DFT results

Compound, Symmetry, System, Functional, Remark, Result
trigonal NiPdCo, #156, -, LDA, -, "near-Fermi-level density of states (DOS, window half-width ≈ 0.4 eV) 1.194 states/eV per atom; spin polarization near the Fermi level -65.00 %; largest single-site spin moment (m_max) 1.841 μ_B"
cubic VNb, #221, -, PBE, -, "near-Fermi-level density of states (DOS, window half-width ≈ 0.4 eV) 1.614 states/eV per atom; maximum zone-centre vibrational frequency of the computational cell 235.2 1/cm; directionally averaged bare plasma frequency 8.454 eV; direction-averaged resistivity scaling figure of merit (ρ0λ) 3.597 10⁻¹⁶ Ω m²"
D03-ordered AlFe3, -, "substitutional Ni on the Fe site (NiFe) (next to 8 Fe), 1 out of 24", PBE, -, "near-Fermi-level density of states (DOS, window half-width ≈ 0.4 eV) 0.996 states/eV per atom; spin polarization near the Fermi level -41.32 %; M_tot per cell 45.9 μ_B; largest single-site spin moment (m_max) 2.368 μ_B"
hexagonal InAg3, #187, -, PBE, doubtful, "near-Fermi-level density of states (DOS, window half-width ≈ 0.4 eV) 0.306 states/eV per atom"
monoclinic SnGe10Si, #6, -, GFN1-xTB (tight binding), -, "near-Fermi-level density of states (DOS, window half-width ≈ 0.4 eV) 0.078 states/eV per atom"
La9Pd4Pt2, P1, -, r²SCAN, -, "near-Fermi-level density of states (DOS, window half-width ≈ 0.4 eV) 0.960 states/eV per atom; E_mix (ref. La3Pt2 and La3Pd2, both R-3) -2.273 meV atom⁻¹"
MnP-type PtSi, -, "substitutional Sb on the Si site (SbSi), x_Sb = 6.25%", PBE, -, "near-Fermi-level density of states (DOS, window half-width ≈ 0.4 eV) 0.275 states/eV per atom"
tetragonal ordered Cs0.5Rb0.5Os2O6, #119, -, PBEsol, -, "near-Fermi-level density of states (DOS, window half-width ≈ 0.4 eV) 0.593 states/eV per atom"
Y3InP3N, P4/mmm, -, r²SCAN, -, "near-Fermi-level density of states (DOS, window half-width ≈ 0.4 eV) 0.181 states/eV per atom"
trigonal Si3CGe2, #156, -, PBEsol, -, "near-Fermi-level density of states (DOS, window half-width ≈ 0.4 eV) 0.150 states/eV per atom"
Sb, C2/m, "Sn substituting for Sb, under -1% of biaxial strain in the (10-10) plane, 12.5% Sn", PBE, doubtful, "near-Fermi-level density of states (DOS, window half-width ≈ 0.4 eV) 0.349 states/eV per atom"
trigonal ordered Sn0.25Ge0.75, #156, "substitutional Sb on the Sn site (SbSn), x_Sb = 25%", LAK, doubtful, "near-Fermi-level density of states (DOS, window half-width ≈ 0.4 eV) 0.217 states/eV per atom"